DFT results

| formula | space group | case | functional | remark | result | experiment |
|---|---|---|---|---|---|---|
| hexagonal ordered Sc<sub>2</sub>In<sub>0.5</sub>Ga<sub>0.5</sub>S | P-6m2, hexagonal | m/n superlattice, m = 1, n = 1 | r²SCAN | - | volume 20.2 Å3/atom | - |
| hexagonal ordered Ba<sub>0.5</sub>Ca<sub>0.5</sub>Si<sub>2</sub> | P6/mmm, hexagonal | m/n superlattice, m = 1, n = 1 | optPBE-vdW | - | volume 23.2 Å3/atom | - |
| FeCoSi | Pnma | - | GGA-PBEsol | - | enthalpy of formation -0.44 eV/atom | - |
| orthorhombic MgIrRuCoC | Pmm2, orthorhombic | m/n superlattice, m = 2, n = 2 | GGA-PBEsol | - | calculated density 10.62 g/cc; average nearest-neighbor distance 2.101 Å; lattice constant a 3.752 Å; unit-cell edge length b 4.023 Å; c-axis length 8.047 Å; avg. distance from Ru to its 2 NNs 2.003 Å | - |
| tetragonal MnFe<sub>3</sub> | P4/mmm, tetragonal | - | GGA-PBEsol | - | calculated energy gap 0.00 eV | - |
| orthorhombic ordered YSn<sub>0.5</sub>Ge<sub>0.5</sub> | Amm2, orthorhombic | m/n superlattice, m = 1, n = 1 | r²SCAN | - | avg. distance from Sn to its 9 NNs 3.079 Å | - |
| In2SeS | Pmn21 | 2 + 2 superlattice | HSE | - | CBM effective mass 0.30 m_e | - |
| cubic monocalcium silicate perovskite | - | - | MACE-MPA-0 (machine-learned potential) | - | enthalpy of formation -2.94 eV/atom | CaSiO3 (wollastonite, P-1): formation enthalpy = -1631.5 kJ/mol (298 K, assessed for consistency with phase equilibria) |
| trigonal germanium(II) bromide | P-3m1, trigonal | - | HSE | - | calculated energy gap 2.93 eV | - |
| InSnCu2 | P-6m2 | 1 + 1 superlattice | PBEsol+SOC | doubtful: it includes the strain energy of another functional's geometry | enthalpy of formation -0.03 eV/atom | - |
| tetragonal TaVPd | P4mm, tetragonal | m/n superlattice, m = 1, n = 1 | DFT-LDA | - | optical reflectivity at a wavelength of 589 nm 56.35 %; imaginary part of the refractive index at 589 nm 3.434; n at 193 nm 1.059; imaginary part of the refractive index at 193 nm 2.260 | - |
| boron monoselenide | - | nanosheet, double layer, 180° relative rotation, Se facing a hollow of the other layer | DFT-LDA | - | interlayer binding energy of the bilayer 0.107 J/m^2 | - |